an O vacancy with added N near the interface of amorphous Al2O3 on amorphous InGa3Zn2O8, 0.8 Å into the amorphous InGa3Zn2O8 from interface 2
functional: HSE06
remark: one site in one model; one charge is only metastable; the glass itself may hold the carrier; the passivant doesn't stay bonded at the defect; a lower electronic state wasn't relaxed; includes a wider rearrangement of the stack; an unsure charge correction; this method missed its lab check
+4/+3 CTL referenced to the VBM of amorphous InGa3Zn2O8: 3.00 eV

N on O's site near the interface of amorphous HfO2 on amorphous InGa3Zn2O8, 0.6 Å into the amorphous InGa3Zn2O8 from interface 1, at a site bonded to 1 Ga + 1 Hf + 1 Zn
functional: r2SCAN
remark: one site in one model; a metastable level in HSE06; the glass itself may hold the carrier; includes a wider rearrangement of the stack; not converged with the cell's size; the same calculation in HSE06 missed its lab check
+4/+3 CTL referenced to the VBM of amorphous InGa3Zn2O8: 1.14 eV